First-principles data

ZrSi/Si(001) interface, with Ge segregated at the interface by r2SCAN with HSE06 band edges (remark: this method failed its lab check) -> n-type barrier height 0.44 eV, p-type barrier height 0.68 eV
hexagonal Ru(0001)/rhombohedral ZnPdF₆(011̄2) junction by r2SCAN+rVV10 -> shortest film–substrate distance 1.99 Å, potential step due to the interface dipole -2.58 eV
amorphous ZrₓSi₁₋ₓO₂ (x = 0.8)/monolayer WS₂ gate stack by r2SCAN with hybrid band edges (remark: a learned potential made the glass; this method failed its lab check) -> conduction-band offset ΔEc (Zr₀.₈Si₀.₂O₂ relative to WS₂) 1.439 eV, valence-band offset ΔEv (barrier for holes) 2.573 eV
InAs/CdSe₁₋ₓTeₓ (x = 0.0625) interface, strained to InAs (110) by HSE06 + SOC -> Ev(InAs) - Ev(CdSe₀.₉₃₇₅Te₀.₀₆₂₅) 0.683 eV, calculated band gap Eg of InAs 0.300 eV, calculated band gap Eg of CdSe₀.₉₃₇₅Te₀.₀₆₂₅ 1.299 eV